With DFT-PBE, we obtain for the (010) face of iridium molybdenum oxide (IrMoO5) [Amm2] (9.8 Å thin film) an electronic DOS in a window of about ±0.2 eV centered on the Fermi energy of 0.314 states/eV per atom.

Calculations on the (110) face of half-Heusler LiZnN (8.7 Å thin film) with DFT-PBE yield a nearest-neighbor distance averaged over all atoms of 2.080 angstrom, a geometric slab thickness excluding atomic radii of 7.564 angstrom and a minimum nearest-neighbour distance of 2.005 angstrom.